Calculated properties

The (201) surface of Sm2Cu2Tl in P4/mbm was studied in r2SCAN (remark: on (201), O next to Sm, H to Cu and Sm, at a higher saddle than the lowest, with the bond at 1.30 Å), where its r²SCAN transition state energy for dissociative chemisorption of H2O equals -0.559 eV.
Within r2SCAN, the (110) tetragonal YFe4Al8 surface in I4/mmm (remark: on the Fe side of (110), nearest to Fe, at a higher saddle than the lowest, with the bond at 1.28 Å) is found to have a r²SCAN transition state energy for dissociative chemisorption of H2O of -0.29 eV.
the (10-10) hexagonal CaNd5Mg3 surface in P63/mcm was studied in r2SCAN (remark: on the CaNdMg side of (10−10), O next to Ca and Nd, H to Ca, Mg and Nd, at a higher saddle than the lowest, with the bond at 1.23 Å), where its r²SCAN transition state energy for dissociative chemisorption of H2O equals -0.572 eV.
the (021) monoclinic Fe6Ge5 surface in C2/m was studied in r2SCAN (remark: on (021), O next to Fe, H to Ge, at a higher saddle than the lowest, with the bond at 1.55 Å), where its r²SCAN transition state energy for dissociative chemisorption of H2O equals 0.709 eV.